| Compound | Symmetry | System | Functional | Result |
|---|---|---|---|---|
| ScGa2AlN4 | Cmmm | +3% biaxial strain in the (010) plane | PET-MAD-S 1.6 (machine-learned potential) | energy difference ΔE with respect to the unstrained lattice 20.05 meV/atom; half-trace of the in-plane stress tensor (compression negative) 10.52 GPa |
| low quartz (silica) | - | +1.5% uniaxial strain along [0001] | PBEsol | energy difference ΔE with respect to the unstrained lattice 0.829 meV/atom; stress along the uniaxial loading direction (positive for tension) 1.369 GPa |
| gallium antimonide | - | +3.6% shear strain between [001] and [110] | N12 | energy difference ΔE with respect to the unstrained lattice 4.424 meV/atom; shearing stress (τ) 1.416 GPa |
| RbKAuAs | P2_1/m | -1.5% biaxial strain in the (010) plane | MACE-MPA-0 (machine-learned potential) | energy difference ΔE with respect to the unstrained lattice 1.967 meV/atom; half-trace of the in-plane stress tensor (compression negative) -0.666 GPa |
| CsRb2KS2 | P-4m2 | +3.6% uniaxial strain along [100], other dimensions held | PBEsol | energy difference ΔE with respect to the unstrained lattice 3.897 meV/atom; stress along the uniaxial loading direction (positive for tension) 0.888 GPa |
| molybdenum | - | +0.8% biaxial strain in the (110) plane | MEAM (force field) | energy difference ΔE with respect to the unstrained lattice 2.840 meV/atom; half-trace of the in-plane stress tensor (compression negative) 3.623 GPa |
| BeCdSe2 | Cm | -2.25% biaxial strain in the (010) plane, other dimensions held | PET-OMat-S (machine-learned potential) | energy difference ΔE with respect to the unstrained lattice 10.57 meV/atom; half-trace of the in-plane stress tensor (compression negative) -3.457 GPa |
| Ba2Er2O5 | C2/m | +0.75% biaxial strain in the (010) plane | rigid-ion Morse (force field) | energy difference ΔE with respect to the unstrained lattice 0.885 meV/atom; half-trace of the in-plane stress tensor (compression negative) 1.095 GPa |
| KNa2ZnH5 | Immm | -1% biaxial strain in the (001) plane | PBEsol | energy difference ΔE with respect to the unstrained lattice 0.578 meV/atom; half-trace of the in-plane stress tensor (compression negative) -0.741 GPa |
| Mg2Cd2HgTe5 | R3m | -3.6% biaxial strain in the (0001) plane, other dimensions held | PET-OMat-S (machine-learned potential) | energy difference ΔE with respect to the unstrained lattice 25.28 meV/atom; half-trace of the in-plane stress tensor (compression negative) -3.392 GPa |
| Heusler HfPd2Sn | Fm-3m | +1.6% biaxial strain in the (001) plane | SevenNet-l3i5 (machine-learned potential) | energy difference ΔE with respect to the unstrained lattice -0.535 meV/atom; half-trace of the in-plane stress tensor (compression negative) -0.238 GPa |
| Hg2SnSiAs4 | I-4 | +1% biaxial strain in the (001) plane | PBEsol | energy difference ΔE with respect to the unstrained lattice 1.150 meV/atom; half-trace of the in-plane stress tensor (compression negative) 0.703 GPa |
| Ca3S2Se | P-3m1 | -1.2% biaxial strain in the (10-10) plane | PET-MAD-S 1.6 (machine-learned potential) | energy difference ΔE with respect to the unstrained lattice 2.502 meV/atom; half-trace of the in-plane stress tensor (compression negative) -1.418 GPa |
| chromium monoboride | Cmcm | +0.75% shear strain between [001] and [010] | CHGNet 0.3.0 (machine-learned potential) | energy difference ΔE with respect to the unstrained lattice 0.104 meV/atom; shearing stress (τ) 0.537 GPa |
| HgZnTe2 | P-4m2 | -3% biaxial strain in the (001) plane | Stillinger-Weber (force field) | energy difference ΔE with respect to the unstrained lattice 10.44 meV/atom; half-trace of the in-plane stress tensor (compression negative) -1.714 GPa |
| K2CdBr2Cl2 | C2/m | -0.75% biaxial strain in the (001) plane | r2SCAN | energy difference ΔE with respect to the unstrained lattice 0.271 meV/atom; half-trace of the in-plane stress tensor (compression negative) -0.189 GPa |